orthorhombic perovskite NaFeF$_3$ | r2SCAN+U | net spin moment: 0.00 μB/atom
Pd3 Te2 (space group No. 63) | r2SCAN | formation energy from the elements: -0.34 eV/atom